Computed values

Within PET-MAD-S 1.6 (machine-learned potential), Sn3N4 (I-43d) is found to have a formation energy of 0.2 eV/atom.
Within PET-OMat-S (machine-learned potential), CsSb (P6_3/mmc) is found to have a formation energy of 0.4 eV/atom.
AsGaAlP3 (P3m1) was studied in PET-OMat-S (machine-learned potential), where its formation energy equals -0.2 eV/atom.
Within MACE-MPA-0 (machine-learned potential), RbInS2 (I4/mcm) is found to have a formation energy of -0.9 eV/atom.